Simulation summary

* Mo2AsS2 (space group #2), neutral vacant arsenic site (VAs), 30-atom cell: BEEF-vdW average DOS within approximately ±0.4 eV of the Fermi level 0.365 states/eV per atom
* In2Al2N3Sb (space group Pm): GGA-PBEsol average DOS within approximately ±0.4 eV of the Fermi level 0.155 states/eV per atom
* Sr-Ga compound SrGa6 (space group #123), neutral boron interstitial defect (B(i)), 28-atom cell: rMS-RPBEl average DOS within approximately ±0.4 eV of the Fermi level 0.308 states/eV per atom
* Hf2Ge (hafnium germanide) (space group #140), lanthanum dopant on a hafnium site (LaHf), 1 in 16: r²SCAN average DOS within approximately ±0.4 eV of the Fermi level 0.455 states/eV per atom
* La-Zn-Al compound La2Zn2Al3 (space group #11), neutral vacant lanthanum site (VLa) (12-fold site), 28-atom cell: r²SCAN+SOC average DOS within approximately ±0.4 eV of the Fermi level 0.594 states/eV per atom
* Fe-Al compound Fe2Al3 (space group #139), neutral aluminum on the iron site (AlFe), 25-atom cell: LDA average DOS within approximately ±0.4 eV of the Fermi level 0.618 states/eV per atom, M_tot per cell 0.000 μB, largest single-site spin moment (m_max) 0.000 μB
* Ta-Pd compound TaPd (space group #129), lead dopant on a palladium site (PbPd), 1 in 16: OFR2 average DOS within approximately ±0.4 eV of the Fermi level 0.681 states/eV per atom
* La3Au8In3 (space group C2/m), neutral Au vacancy (6-fold site), 28-atom cell: GGA-PBEsol average DOS within approximately ±0.4 eV of the Fermi level 0.552 states/eV per atom
* Zr-Pd-Zn compound ZrPd6Zn (space group #123), neutral oxygen interstitial defect (O(i)), 32-atom cell: r²SCAN-L average DOS within approximately ±0.4 eV of the Fermi level 0.548 states/eV per atom
* Pt2Ge (platinum germanide) (space group #157): OFR2 (remark: doubtful) average DOS within approximately ±0.4 eV of the Fermi level 0.220 states/eV per atom
* W-Pt compound WPt3 (space group #194): LAK average DOS within approximately ±0.4 eV of the Fermi level 0.540 states/eV per atom
* Fe-Co-Ni compound Fe3Co2Ni7 (space group #38), neutral carbon interstitial defect (C(i)), 24-atom cell: HSE06 average DOS within approximately ±0.4 eV of the Fermi level 0.224 states/eV per atom, DOS spin polarization near EF -11.39 %, M_tot per cell 35.98 μB, largest single-site spin moment (m_max) 3.435 μB
* W-Mo compound W5Mo7 (space group #12), manganese dopant on a tungsten site (MnW) (next to 6 Mo and 2 W), 1 in 15: HISS average DOS within approximately ±0.4 eV of the Fermi level 0.360 states/eV per atom, DOS spin polarization near EF 1.97 %, largest single-site spin moment (m_max) 4.100 μB
* NbWMo2Se8 (niobium tungsten molybdenum selenide) (space group #8), neutral vacant selenium site (VSe) (site 4 of 8), 24-atom cell: HSE12s average DOS within approximately ±0.4 eV of the Fermi level 0.275 states/eV per atom
* Mg-Ni compound MgNi3 (space group #115): HISS average DOS within approximately ±0.4 eV of the Fermi level 0.562 states/eV per atom
* Ti9VSi6 (titanium vanadium silicide) (space group #149), neutral vanadium interstitial, 32-atom cell: HSE06 average DOS within approximately ±0.4 eV of the Fermi level 0.423 states/eV per atom
* Pu-Rh compound PuRh2 (space group #227), palladium dopant on a rhodium site (PdRh), 1 in 16: TM (remark: doubtful: the cells may be in different spin or electronic states, so their differences needn't come from the stated change) average DOS within approximately ±0.4 eV of the Fermi level 1.998 states/eV per atom, DOS spin polarization near EF 74.55 %, M_tot per cell 38.77 μB, largest single-site spin moment (m_max) 5.058 μB
* IrNi7GeSi7 (space group #6), zinc dopant on a nickel site (ZnNi) (site 7 of 7), 1 in 14: GGA-PBEsol average DOS within approximately ±0.4 eV of the Fermi level 0.299 states/eV per atom
* Ta2WSe2Te4 (space group #156), neutral vacant tantalum site (VTa) (site 2 of 2), 36-atom cell: r²SCAN (remark: doubtful: the cells may differ in a second way, such as a distortion that only some of them made, so their differences needn't come from the stated change) average DOS within approximately ±0.4 eV of the Fermi level 0.397 states/eV per atom
* Ba2IrO4 (space group I4/mmm), P substituting for Ir, 1 in 5: r²SCAN average DOS within approximately ±0.4 eV of the Fermi level 0.358 states/eV per atom
* PdNi2S4 (palladium nickel sulfide) (space group #141), zinc dopant on a nickel site (ZnNi), 1 in 8: AM05 average DOS within approximately ±0.4 eV of the Fermi level 0.546 states/eV per atom
* Y2Au3Ga4Al (space group C222), Zn substituting for Ga (site 3 of 3), 1 in 12: GGA-PBEsol average DOS within approximately ±0.4 eV of the Fermi level 0.393 states/eV per atom
* Co-Ag-Al compound Co3Ag2Al3 (space group #5), neutral aluminum on the silver site (AlAg) (next to 2 Ag, 5 Al and 5 Co), 32-atom cell: GGA-PBEsol average DOS within approximately ±0.4 eV of the Fermi level 0.875 states/eV per atom, DOS spin polarization near EF -46.12 %, M_tot per cell 9.597 μB, largest single-site spin moment (m_max) 1.220 μB
* PdAu2Ag5 (space group Pbam), neutral Au vacancy, 32-atom cell: r²SCAN-L average DOS within approximately ±0.4 eV of the Fermi level 0.285 states/eV per atom